DFT results

Os [P6_3/mmc], self-supporting film (orientation (0001), thickness 1.08 nm), 5 atomic layers thick, top surface covered by an ordered nitrogen overlayer at 7.7 atoms nm⁻², T = 300 K, current ∥ [11-20] by r2SCAN (remark: not checked against measurements) => ballistic conductance per width (Fermi level shifted by -0.2 eV) 13.8 G₀/nm, ballistic conductance per width (Fermi level shifted by -0.1 eV) 14.5 G₀/nm, ballistic conductance per width (Fermi level shifted by +0.1 eV) 14.9 G₀/nm, ballistic conductance per width (Fermi level shifted by +0.2 eV) 14.9 G₀/nm
In grain-boundary diffusion in fcc Rh along the Σ5 (310)[001] symmetric tilt boundary by r2SCAN (remark: this method missed its lab check) => migration barrier of the pair of substitutional In and a vacancy on Rh sites (along [001]) 1.55 eV, migration barrier of the pair of substitutional In and a vacancy on Rh sites (along [1-30]) 1.51 eV
C2H5 adsorbed on Ir(111) precovered with 1.9 (Cp) per nm², 1.61 nm² cell by RPBE//rev-vdW-DF2 (remark: the same calculation in rev-vdW-DF2 missed its lab check on clean surfaces; the layer has a lower arrangement that the search missed) => formation energy (against CH4(g) and H2(g)) 1.68 eV
bare CoSi2(111), ending in a Si-Co-Si trilayer, Ta atom (bonded to 5 F, and to Co and Si of the surface) of intact adsorbed TaF5, coverage 0.91 per nm² by r2SCAN on r2SCAN+rVV10 geometries (remark: partly dissociated, with a bond stretched by over 18%) => Bader charge of Ta (ground state) 2.57 e, Bader charge of Ta (with the core hole, counting its charge) 2.15 e, adsorbate's gain of Bader electrons with the core hole (which overstates the charge transfer) 1.20
hexacoordinate site on the (100) face of ScF3, reaction Sc* + F* + Si(CH3)3(OCH3)(g) → Sc(OCH3)* + SiF(CH3)3(g) at a top Sc atom (originally bonded to 6 F), 1.62 nm^2 surface supercell by HSE06-D3(BJ)//r2SCAN+rVV10 (remark: not checked against measurements) => reaction energy of the ligand's uptake -0.10 eV
bare Nb(110), reaction NH3 → NH2* + H* (dissociative adsorption), 1.23 nm² cell by transition-state theory on rev-vdW-DF2//r2SCAN+rVV10 (remark: r2SCAN+rVV10 missed its lab check on barriers) => log10 of the rate constant of crossing the barrier in s⁻¹ (from the adsorbed state, 100 °C) 6.5, log10 of the rate constant of crossing the barrier in s⁻¹ (from the adsorbed state, 200 °C) 7.7, log10 of the rate constant of crossing the barrier in s⁻¹ (from the adsorbed state, 300 °C) 8.5, log10 of the rate constant of crossing the barrier in s⁻¹ (from the adsorbed state, 400 °C) 9.1
single Pt adatom on monolayer h-BN under 1.5% of biaxial tension by r2SCAN+rVV10 => distance to the nearest B atom (at the easiest hop's saddle) 2.15 Å, height above the clean surface's outermost atom (at the easiest hop's saddle) 2.11 Å, Bader charge (at the easiest hop's saddle) -0.10 e, magnitude of its Hirshfeld spin moment (at the easiest hop's saddle) 0.00 μB
AlI3 adsorbed on the CH2CHCH2-precovered (3.0 nm⁻²), Al/Rh-terminated RhAl(110) surface, cell cross-section 1.01 nm^2 by optB88-vdW//rev-vdW-DF2 (remark: the same calculation in rev-vdW-DF2 missed its lab check on clean surfaces; an adsorbed state may be short-lived; it may split as it lands) => change in adsorption energy from the clean surface (positive if weaker) 0.64 eV
amorphous In-Ga-Zn-O (In:Ga:Zn = 1:4:1), 12 In atoms, non-defective cell, melt-quench realization 4 by r2SCAN (remark: not checked against measurements; a learned potential made the glass) => standard deviation over atoms of the initial-state In 1s shift 0.36 eV, lowest initial-state In 1s binding-energy shift (relative to their mean) -0.86 eV, highest initial-state In 1s binding-energy shift (relative to their mean) 0.43 eV
amorphous gallium zinc oxide with an atomic Ga:Zn ratio of 1:1, O atom (neighbours Ga at 1.85 Å (which has 4 O), Ga at 1.92 Å (4 O), Ga at 2.01 Å (5 O), Zn at 2.22 Å (4 O); 2.58 Å from the defect) at an O vacancy (charge +2; the missing O was bonded to 1 Ga and 3 Zn; nearest metals Ga at 2.1 Å, Zn at 2.2 Å, Zn at 2.2 Å, Zn at 2.2 Å and Ga at 3.0 Å) by r2SCAN with a full core hole (remark: such values missed their lab check; a learned potential made the glass; includes a lasting rearrangement of the glass) => shift of the onset of the O K-edge absorption (relative to the same atom without the defect) 0.14 eV, shift of the centroid of the O K-edge absorption (relative to the same atom without the defect) -0.54 eV
Ti(N(CH3)2)Cl2* on Si–Ti-terminated Ti5Si3(0001) by rev-vdW-DF2 (remark: this method missed its lab check; the program warned about an electronic state) => formation energy (against Ti(s), CH4(g), NH3(g), HCl(g) and H2(g)) -4.54 eV
the reaction SiH3Cl* → SiH3* + Cl* on Si-terminated tetragonal MoSi2(112) precovered with 5.6 I per nm², 1.24 nm² cell by RPBE//rev-vdW-DF2 (remark: the surface itself rearranges; the barrier may be too high, as the path starts above the reactants' lowest state; the layer rearranges into a higher form than its reference, and a lower one may exist; the search may have missed a lower arrangement of the layer) => activation barrier from the adsorbed reactant 2.60 eV, reverse activation barrier from the separately adsorbed products 1.17 eV